{"compound": "NaCl-type ScSe", "system": "(100) slab", "method": "r2SCAN", "electron work function [eV]": 3.11}
{"compound": "LaNi2AsN", "space_group": "Cmcm", "method": "r2SCAN", "mean atomic volume [Å^3/atom]": 14.6}
{"compound": "calcite-type VBO3", "method": "Boltzmann equation in r2SCAN+U", "off-diagonal share of the phonon thermal conductivity at 300 K in an r2SCAN+U BTE calculation [%]": 1.00, "mode-averaged phonon linewidth normalized by frequency at 300 K in r2SCAN with a Hubbard U correction [%]": 0.6}
{"compound": "CsCl-type TbBi", "system": "(211) slab", "method": "r2SCAN+rVV10", "electron work function [eV]": 3.57}
{"compound": "Fe7Ni2", "space_group": "Fmmm", "method": "PBEsol", "electron-phonon resistivity at 300 K along the direction of highest conductivity [μΩ·cm]": 6.67, "mean current spin polarization ⟨P⟩ (e-ph scattering only) [%]": 86, "magnitude of the average transport spin polarization (electron–phonon scattering only) [%]": 86, "phonon-limited current spin polarization P, maximized over direction [%]": 87}
{"compound": "Na2Sr3P4", "space_group": "P21/c", "method": "phonons at Γ and the response to a field (r2SCAN+rVV10)", "εs (AMSET input)": 13.7, "effective energy of the polar optical phonons [meV]": 25}
{"compound": "KAu3Cd2", "space_group": "Cmcm", "system": "(011) surface", "method": "r2SCAN", "electron work function [eV]": 3.81}
{"compound": "monoclinic Ga3SiCN3", "space_group": "Pm, No. 6", "method": "r2SCAN", "bulk modulus B0 [GPa]": 188}
{"compound": "monoclinic Cr2P4O13", "space_group": "P2_1/c, No. 14", "method": "r2SCAN+U", "ρ_calc [g/cm3]": 3.19, "energy relative to the most stable decomposition products [meV atom⁻¹]": -2}
{"compound": "rhombohedral La2MgNi9", "space_group": "R3m, No. 160", "system": "(0001) slab", "method": "r2SCAN", "specific surface energy [J/m^2]": 1.48}
{"compound": "orthorhombic Pr3Rh2Sn7", "space_group": "Cmmm, No. 65", "method": "r2SCAN", "ΔHf [eV per atom]": -0.72}
{"compound": "monoclinic Sb2AsSe2", "space_group": "C2/m, No. 12", "method": "r2SCAN+D4", "bulk modulus B0 [GPa]": 30}